r2SCAN+rVV10 predicts that the reaction Al-O + NH3 → Al-NH2 + H-O of one molecule with one Al-O bond in HfAl₂O₅ in non-crystalline form (attack on Al bonded to 5 O, cleaving one typical 1.82 Å bond to O that links 3 Al, at 98° and 132° to that bond) (remark: a learned potential made the glass; other bonds change too; the attacked bond doesn't fully break) has a ZPE(TS) − ZPE(free gas) − ZPE(empty glass) of 0.06 eV and a reaction-energy zero-point correction ΔZPE (free gas and pristine glass as reference) of 0.16 eV.
r2SCAN+rVV10 predicts that the etch step (*N)ZrF3 + HF(g) → *NH + ZrF4(g) (HF breaking the last Zr-N back bond; once the site has reacted with 2 HF; Zr in place of the reacting Si atom; the site also has a dative bond to *NH2) on β-Si3N4(0001) with 6.0 NH2 and 6.0 NH per nm² (1.50 nm² cell) has a zero-point energy correction to the TS energy with respect to the isolated reactants of 0.03 eV and a zero-point energy correction to the reaction energy from separated reactants to separated products of 0.05 eV.
r2SCAN+rVV10 gives the reaction B-N + H2 → B-H + H-N of one molecule with one B-N bond in SiBCN (amorphous, 8 at% H, model formula Si₂₈B₂₄N₅₄C₈H₁₀) (at one 1.4 Å bond picked as typical, with the attacked B bonded to 2 N and 1 C, and the leaving N to 1 H, 1 B and 1 Si at angles of 120° and 123° to the bond) (remark: the glass is a bond-switching model; this glass's gap and easiest reactions may be those of defects; the attacked bond doesn't fully break) a ZPE(TS) − ZPE(free gas) − ZPE(empty glass) of 0.10 eV and a reaction-energy zero-point correction ΔZPE (free gas and pristine glass as reference) of 0.31 eV.
r2SCAN+rVV10 gives the reaction Si-O + HF → Si-F + H-O of one molecule with one Si-O bond in MgSiO₃ in non-crystalline form (single site picked for low TS energy, d(Si–O) = 1.59 Å, attacked Si coordination 4 O, leaving O coordination 1 Si + 2 Mg, angles to the bond at that O = 90°, 135°) (remark: a learned potential made the glass; other bonds change too; the highest of 2 saddles; the attacked bond doesn't fully break; counted from a lower form of the glass) a ZPE(TS) − ZPE(free gas) − ZPE(empty glass) of 0.09 eV.
r2SCAN+rVV10 predicts that the etch step (*CH2)(*O)2SiF + HF(g) + NH3(g) → (*CH2)(*O)SiF2 + *OH + NH3(g) (HF breaking the Si-O back bond, with NH3 as the proton's relay; CH2 in place of one of the site's O neighbours) on (101)-oriented α-cristobalite SiO₂ with 4.9 single surface silanol groups per square nanometer (1.63 nm² surface cell) has a zero-point energy correction to the TS energy with respect to the isolated reactants of 0.20 eV and a zero-point energy correction to the reaction energy from separated reactants to separated products of 0.11 eV.
r2SCAN+rVV10 gives the reaction Ti-O + H2 → Ti-H + H-O of one molecule with one Ti-O bond in amorphous TiO2 (at one 1.87 Å bond picked for a low transition state, with the attacked Ti bonded to 5 O, and the leaving O to 3 Ti at angles of 101° and 124° to the bond) (remark: a learned potential made the glass; other bonds change too; reducing the cations instead may be far more favourable; the attacked bond doesn't fully break) a ZPE(TS) − ZPE(free gas) − ZPE(empty glass) of 0.11 eV and a reaction-energy zero-point correction ΔZPE (free gas and pristine glass as reference) of 0.23 eV.
r2SCAN+rVV10 gives the reaction Si-Si + H2 → Si-H + H-Si of one molecule with one Si-Si bond in hydrogenated amorphous silicon, with 10% H (modelled as H12Si108) (at one 2.37 Å bond picked for a low transition state, with the attacked Si bonded to 4 Si, and the leaving Si to 4 Si at angles of 84°, 121° and 131° to the bond) (remark: a learned potential made the glass; other bonds change too; some cells of the glass have a lower form; the highest of 2 saddles; a higher saddle may lie on the way) a ZPE(TS) − ZPE(free gas) − ZPE(empty glass) of 0.04 eV.
r2SCAN+rVV10 gives the reaction Si-O + HF → Si-F + H-O of one molecule with one Si-O bond in Si₂₈B₆P₄O₇₅ model of BPSG with three B and two P for every 14 Si (attack on Si bonded to 4 O, cleaving one typical 1.61 Å bond to O that bridges 2 Si at 137°) (remark: the glass is a bond-switching model; the highest of 2 saddles; rough, as the saddle's unstable mode wasn't resolved) a ZPE(TS) − ZPE(free gas) − ZPE(empty glass) of 0.09 eV.
r2SCAN+rVV10 gives the reaction Si-O + H2O → Si-OH + H-O of one molecule with one Si-O bond in Al₂SiO₅ in non-crystalline form (one scissile bond (1.57 Å, chosen for a low TS), attacked Si center bound to 4 O, leaving-group O to 1 Si and 1 Al at 147° to the scissile bond) (remark: a learned potential made the glass; other bonds change too; the attacked bond doesn't fully break) a ZPE(TS) − ZPE(free gas) − ZPE(empty glass) of 0.10 eV and a reaction-energy zero-point correction ΔZPE (free gas and pristine glass as reference) of 0.11 eV.
r2SCAN+rVV10 predicts that the reaction B-O + HF → B-F + H-O of one molecule with one B-O bond in BSG (Si₃₀B₈O₇₂, B:Si = 4:15) (for one 1.36 Å bond taken as typical, with O (linking 1 B and 1 Si at 125°) displaced from the attacked B (3-fold coordinated by O)) (remark: the glass is a bond-switching model; the attacked bond doesn't fully break) has a ZPE(TS) − ZPE(free gas) − ZPE(empty glass) of -0.01 eV and a reaction-energy zero-point correction ΔZPE (free gas and pristine glass as reference) of 0.10 eV.
r2SCAN+rVV10 gives the reaction Si-C + H2O → Si-OH + H-C of one molecule with one Si-C bond in hydrogenated amorphous silicon carbonitride (SiCN:H) with 21% H (modelled as Si46N32C26H28) (at one 1.92 Å bond picked for a low transition state, with the attacked Si bonded to 2 N and 2 C, and the leaving C to 1 H and 3 Si at angles of 84°, 111° and 113° to the bond) (remark: the glass is a bond-switching model; other bonds change too; this glass's gap and easiest reactions may be those of defects; the highest of 2 saddles; rough, as the saddle's unstable mode wasn't resolved; a higher saddle may lie on the way; counted from a lower form of the glass) a ZPE(TS) − ZPE(free gas) − ZPE(empty glass) of 0.06 eV.
r2SCAN+rVV10 gives the reaction NH3(g) → NH2* + H* (dissociative adsorption; NH2 goes to the Ga atom and H to the N atom) at two bonded surface atoms (bare Ga and bare N) on clean GaN(10-10), with one In atom in the nearest like top site that isn't bonded to the site (1.32 nm² cell) a ZPE correction to the transition state energy, referenced to the separated reactants of -0.03 eV and a zero-point vibrational contribution to the energy of reaction, with the separated reactants as the zero of energy and the product as the final state of 0.11 eV.
r2SCAN+rVV10 gives the reaction Si-O + HCl → Si-Cl + H-O of one molecule with one Si-O bond in porous low-k organosilicate glass (SiCOH) with two methyl groups per three Si atoms (simulated as Si₂₇C₁₈O₄₅H₅₄) (one 1.63 Å bond chosen for a low-energy final state, first coordination shell 3 O + 1 C around the attacked Si and 2 Si around the leaving O, whose bond angle is 151°) (remark: the glass is a bond-switching model; rough, as the saddle's unstable mode wasn't resolved) a ZPE(TS) − ZPE(free gas) − ZPE(empty glass) of 0.12 eV.
r2SCAN+rVV10 gives the reaction Si-Si + NH3 → Si-NH2 + H-Si of one molecule with one Si-Si bond in non-crystalline SiC hydrogenated to 42 at.% H (cell formula Si₄₀C₄₄H₆₀) (at a representative 2.31 Å Si–Si bond, attacked Si coordinated by 1 H, 2 C and 1 Si, leaving Si by 2 C and 2 Si at 103°, 113° and 114° to the bond) (remark: the glass is a bond-switching model; other bonds change too) a ZPE(TS) − ZPE(free gas) − ZPE(empty glass) of -0.06 eV.
r2SCAN+rVV10 gives the reaction Sr-O + H2O → Sr-OH + H-O of one molecule with one Sr-O bond in amorphous SrTiO3 (at one 2.65 Å bond picked as typical, with the attacked Sr bonded to 7 O, and the leaving O to 1 Ti and 3 Sr at angles of 101°, 116° and 125° to the bond) (remark: a learned potential made the glass; other bonds change too; rough, as the saddle's unstable mode wasn't resolved; a higher saddle may lie on the way) a ZPE(TS) − ZPE(free gas) − ZPE(empty glass) of 0.03 eV.
r2SCAN+rVV10 gives the reaction Si-O + H2O → Si-OH + H-O of one molecule with one Si-O bond in Y₂Si₂O₇ in non-crystalline form (single reaction site chosen for low E_product, 1.7 Å bond, first shell of attacked Si: 4 O, of leaving O: 2 Si and 1 Y, θ at O = 128° and 139° relative to the bond) (remark: a learned potential made the glass; other bonds change too; the highest of 3 saddles; the H passes by way of another atom; rough, as the saddle's unstable mode wasn't resolved) a ZPE(TS) − ZPE(free gas) − ZPE(empty glass) of 0.07 eV.
r2SCAN+rVV10 gives the reaction Mo(CO)6 → Mo(CO)5* + CO (neutral ligand's displacement) on hydroxylated monoclinic HfO2(-111), with 2.3 terminal OH and 2.3 bridging OH per nm² (1.31 nm² cell) a ZPE correction to the transition state energy, referenced to the separated reactants of -0.01 eV and a zero-point energy correction to the reaction energy from the separated reactants to the separated products of -0.05 eV.
r2SCAN+rVV10 predicts that the reaction Si-O + HF → Si-F + H-O of one molecule with one Si-O bond in amorphous SiO_x network with stoichiometry x = 1.75 (represented by Si₄₀O₇₀) (one site chosen for a low-lying TS, d(Si–O) = 1.63 Å, ∠Si–O–Si = 119°, 4 O on the attacked Si, 2 Si on the leaving O) (remark: the glass is a bond-switching model; the attacked bond doesn't fully break) has a ZPE(TS) − ZPE(free gas) − ZPE(empty glass) of -0.01 eV and a reaction-energy zero-point correction ΔZPE (free gas and pristine glass as reference) of 0.10 eV.
r2SCAN+rVV10 gives the reaction Al-N + H2 → Al-H + H-N of one molecule with one Al-N bond in amorphous AlN (at one 1.9 Å bond picked as typical, with the attacked Al bonded to 4 N, and the leaving N to 4 Al at angles of 112°, 116° and 121° to the bond) (remark: a learned potential made the glass; the attacked bond doesn't fully break) a ZPE(TS) − ZPE(free gas) − ZPE(empty glass) of 0.12 eV.
r2SCAN+rVV10 gives the reaction Si-O + H2O → Si-OH + H-O of one molecule with one Si-O bond in Si₄₂C₁₀O₆₄ model of amorphous silicon oxycarbide containing 9 at.% carbon and no hydrogen (one site chosen for a low-lying TS, d(Si–O) = 1.67 Å, ∠Si–O–Si = 133°, 4 O on the attacked Si, 2 Si on the leaving O) (remark: the glass is a bond-switching model) a ZPE(TS) − ZPE(free gas) − ZPE(empty glass) of 0.01 eV and a reaction-energy zero-point correction ΔZPE (free gas and pristine glass as reference) of 0.12 eV.
r2SCAN+rVV10 gives the reaction B-N + NH3 → B-NH2 + H-N of one molecule with one B-N bond in threefold-coordinated (sp²) amorphous BN (attack on B bonded to 3 N, cleaving one typical 1.47 Å bond to N that links 3 B, at 110° and 122° to that bond) (remark: the glass is a bond-switching model; the attacked bond doesn't fully break) a ZPE(TS) − ZPE(free gas) − ZPE(empty glass) of -0.03 eV.
r2SCAN+rVV10 gives the reaction Si-N + H2O → Si-OH + H-N of one molecule with one Si-N bond in amorphous Si4O5N2 (at one 1.73 Å bond picked as typical, with the attacked Si bonded to 2 O and 2 N, and the leaving N to 3 Si at angles of 131° and 131° to the bond) (remark: a learned potential made the glass; rough, as the saddle's unstable mode wasn't resolved; the attacked bond doesn't fully break; a higher saddle may lie on the way) a ZPE(TS) − ZPE(free gas) − ZPE(empty glass) of 0.06 eV.
r2SCAN+rVV10 gives the reaction PH3(g) → PH2* + H* (dissociative adsorption; PH2 goes to the Si atom and H to the P atom) at the two atoms of one dimer (bare Si and bare P) on clean Si(001)-(2×1) (2.36 nm² surface cell) a ZPE correction to the transition state energy, referenced to the separated reactants of 0.00 eV and a zero-point vibrational contribution to the energy of reaction, with the separated reactants as the zero of energy and the product as the final state of 0.07 eV.
r2SCAN+rVV10 gives the reaction Si-O + HF → Si-F + H-O of one molecule with one Si-O bond in Si₂N₂O in non-crystalline form (for one representative 1.61 Å Si–O bond, attacked Si coordinated by 3 O and 1 N, leaving O by 2 Si, Si–O–Si angle 122°) (remark: a learned potential made the glass; other bonds change too; the highest of 2 saddles; the attacked bond doesn't fully break) a ZPE(TS) − ZPE(free gas) − ZPE(empty glass) of 0.01 eV.